First-principles data

Formula; System; Theory; Remark; Adsorption energy prior to reaction, negative for binding [eV]; Reaction energy relative to the separated reactants [eV]
H/Si(001)-(2×1), H-covered everywhere but the reaction site; reaction Si2H6(g) → Si2H5* + H* (dissociative adsorption) at the two atoms of one dimer (bare Si and bare Si), lateral cell area of 2.36 nm²; RPBE//r2SCAN+rVV10; not checked against measurements; 0.15; -1.68